V6CrOs3Ru2 [Immm]
functional: r2SCAN meta-GGA
average bond length from Os to its 8 closest atoms: 2.582 Å